Calculated properties

1. Cu diffusion along the Σ5(210)[001] STGB in fcc Rh: GGA-PBEsol (remark: the same calculation in r2SCAN missed its lab check) substitutional copper energy relative to the most stable copper state there 0.00 eV, substitutional copper–rhodium vacancy pair energy relative to the most stable copper state there 1.22 eV, energy of interstitial or interstitialcy Cu above the most favourable Cu configuration there 0.33 eV
2. CW (P6̄m2, No. 187), Au solute, rich limits from the elemental reference phases or the onset of spontaneous vacancy formation, neglecting secondary compound phases: optB86b-vdW on r²SCAN geometries (remark: the same calculation in r2SCAN missed its lab check; this route is in doubt) equilibrium activation energy Q for diffusion via C vacancies in the W-rich limit, measured from its lowest-energy site 8.91 eV, equilibrium activation energy for diffusion by the C vacancy mechanism, relative to its most stable site (C-rich limit) 10.38 eV
3. the reaction Ni(tmeda)Cl* + Al(CH3)3Cl* → Ni(tmeda)(CH3)Cl* + Al(CH3)2Cl* on Al-terminated NiAl(100), tmeda: tetramethylethylenediamine: harmonic transition-state theory on RPBE//rev-vdW-DF2 (remark: a bond is so stretched that an adsorbate may be little more than its pieces; close to its periodic image, so may depend on the cell's size; the barrier may be far too high, as the path may not begin at the reactant's lowest pose; only an estimate, as no saddle converged) log10(k_f/s⁻¹) at 200 °C, per site at unit coverages 2.6, log10(k_f/s⁻¹) at 300 °C, per site at unit coverages 4.5, log10(k_f/s⁻¹) at 400 °C, per site at unit coverages 5.8, log10 of the site-normalized backward rate constant in s⁻¹ at unit coverages, 300 °C 1.7
4. MoOCl₄ adsorbate on tetragonal MoSi₂(112) (Si termination) precovered with N(CH₃)₂ at 3.2 nm⁻², 1.24 nm² surface supercell: rev-vdW-DF2 (remark: this method missed its lab check on clean surfaces; the surface itself rearranges; it may split as it lands) adsorption energy relative to that on the clean surface (positive = destabilized) 0.32 eV
5. polar orthorhombic HfO₂ (space group Pca2_1) with 3.12% of the cations replaced by Mg and 6.25% by Ta, fully relaxed, single Hf₂₉Ta₂MgO₆₄ SQS: HSE (remark: not checked against measurements) average ion-clamped dielectric constant ε_∞ 4.44
6. SiO2 on Si0.75Ge0.25(110) strained to Si, Si dangling bond (backed by three Si, a centre of the Pb family) near the interface, 0.7 Å into the Si0.75Ge0.25 from interface 2, total charge 0, reaction: Si• + HF → Si-F + H: RPBE (remark: one path at one site in one model; the released atom ends up bonded, not free; not checked against measurements) formation energy of the initial state from the neutral dangling bond and gas-phase HF 0.89 eV, transition-state energy relative to the isolated neutral dangling bond and gas-phase HF 1.68 eV, final-state energy relative to the isolated neutral dangling bond and gas-phase HF 0.55 eV
7. monoclinic HfO₂ (P2₁/c, No. 14), Sr_Hf-V_O associate, 3-fold Hf-coordinated O site, mean distance 2.08 Å, total magnetic moment 1 μB for q = +1 and 0 μB for q = 0: r²SCAN (remark: one charge is never the lowest (negative U); one charge would lose its carrier to a band; the host itself traps this carrier about as well; this method missed its lab check) (0/+1) donor level above the valence band -0.08 eV, (0/+1) donor level below the conduction band 4.67 eV
8. adsorbate-free Ta(110) surface, ordered monolayer of the carboxylic acid C7H5F9O2 (R-COOH → RCOO* + ½ H2, R = 1H,1H,2H,2H-perfluorohexyl), 2.61 × 10¹⁴ molecules/cm², 1 per cell: BEEF-vdW on rev-vdW-DF2 geometries (remark: this kind of calculation missed its lab check; such changes were mostly too negative; a carboxylate has bent over, and binds through its carbon too) work function difference (coated minus uncoated) -0.42 eV
9. amorphous In-Ga-Zn oxide (In:Ga:Zn = 3:2:1), In atom (neighbours O at 2.04, 2.11, 2.23, 2.23 and 2.36 Å; H at 1.78 Å; nearest metal Ga at 3.09 Å; 1.78 Å from the defect) at interstitial H (charge -1; as H on metal; nearest metals In at 1.8 Å, In at 2.2 Å, Zn at 2.8 Å, In at 3.2 Å and Ga at 3.4 Å): HSE06 ΔSCF on r²SCAN geometries (remark: not checked against measurements; a learned potential made the glass; usually not the lowest form at this charge; without the cell's charged background, about 0.2 eV higher per unit of positive charge) E_B(In 3d) − ⟨E_B(In 3d, defect-free film)⟩ -0.83 eV
10. a single Ge adatom on Pd(111): transition-state theory on PBEsol (remark: the same calculation in r2SCAN+rVV10 missed its lab check on barriers) hop frequency per pathway in the easiest direction at 25 °C 6.1e+08 s⁻¹, hop frequency per pathway in the easiest direction at 100 °C 3.3e+09 s⁻¹, hop frequency per pathway in the easiest direction at 250 °C 2.3e+10 s⁻¹, hop frequency per pathway in the easiest direction at 400 °C 6.7e+10 s⁻¹
11. single adatom of In at a step of type A (square microfacet) on Al(111): transition-state theory on RPBE with r²SCAN+rVV10's prefactor (remark: the same calculation in r2SCAN+rVV10 missed its lab check on barriers) ledge-diffusion hop rate per path along the step bottom at 25 °C 3.2e+09 s⁻¹, ledge-diffusion hop rate per path along the step bottom at 100 °C 1.2e+10 s⁻¹, ledge-diffusion hop rate per path along the step bottom at 250 °C 5.2e+10 s⁻¹
12. lone Re ad-atom on Fe(100): transition-state theory on r²SCAN+rVV10 with RPBE's prefactor (remark: this method missed its lab check on barriers; the prefactor is assumed, and may be tenfold off) rate per path of the adatom exchange mechanism with a surface-layer atom at 25 °C 0.024 s⁻¹, rate per path of the adatom exchange mechanism with a surface-layer atom at 100 °C 15 s⁻¹, rate per path of the adatom exchange mechanism with a surface-layer atom at 250 °C 21000 s⁻¹, rate per path of the adatom exchange mechanism with a surface-layer atom at 400 °C 1.2e+06 s⁻¹
13. FSG (SiOF) with 7 at.% F (modeled as Si₃₆F₈O₆₈), reaction Si-O + HBr → Si-Br + H-O of one molecule with one Si-O bond, one site chosen for a low TS energy: bond length 1.62 Å, Si under attack bound to 1 F and 3 O, departing O bound to 2 Si, ∠Si–O–Si = 122°: rev-vdW-DF2 on r²SCAN+rVV10 geometries (remark: the same calculation in r2SCAN+rVV10 missed its lab check on reaction energies; the glass is a bond-switching model; the attacked bond doesn't fully break) ΔE_rxn (vs. free molecule + empty glass, negative = favourable) 0.48 eV
14. diffusion of the pair of substitutional B and a vacancy on Si sites along the Σ3 (111)[1-10] symmetric tilt grain boundary in fluorite NiSi2: GGA-PBEsol (remark: not checked against measurements) defect segregation energy with respect to bulk NiSi₂ (negative = bound) 0.84 eV
15. (111) face of silicon with one hydrogen atom bonded to each outermost atom, recoil ejection of H from the surface, kicked atom H, the highest in the slab, with 1 H-Si bond to the surface, launched at 50° to the outward surface normal, azimuth random among open directions, cell area 1.15 nm², 0 K: PBEsol on r²SCAN geometries (remark: the same calculation in r2SCAN missed its lab check on differences between elements' cohesive energies) unrelaxed removal energy of neutral H (all atoms fixed) 3.51 eV
16. InAlP2 (P-4m2) with S on 3.12% of the P sites (6.8×10²⁰ cm⁻³), ordered alloy, periodic array of neutral dopants, at the undoped r2SCAN lattice, no spin-orbit coupling: LAK on r²SCAN geometries (remark: not checked against measurements) band velocity at the Fermi surface normalized to the undoped band's (corrected for the dopant array's band folding) 0.98, unfolded spectral weight at the Fermi level 82 %, S character of the band at the Fermi surface 4.3 %, projected weight of the undoped band on the atom to be replaced, at the Fermi surface 1.2 %